DFT results

compound	system	method	remark	kB T² d ln k/dT for the reaction from the adsorbed state at 250 °C [eV]	log10 of the first-order rate constant for reaction of the adsorbed species, in s⁻¹, at 250 °C	log10 of the forward rate per site in s⁻¹ at 250 °C, ignoring the reverse reaction
methylated amorphous SiO2 (a model of SiOCH), with 2.8 Si-CH3 and 1.4 OH per nm², carrying the product of O-H* + Ru(EtCp)2 → O-Ru(EtCp)* + EtCpH	reaction Ru(EtCp)* + H2 → RuH(EtCp)* + H* (with that H on an atom that held the fragment), 1.45 nm² periodic slab, gas held at 10 Pa	transition-state theory on optB88-vdW//r2SCAN+rVV10	not checked against measurements; one patch of a glass that a learned potential made; the precursor's own reaction is doubtful; the slab may have a lower form	0.96	3.9	-3.4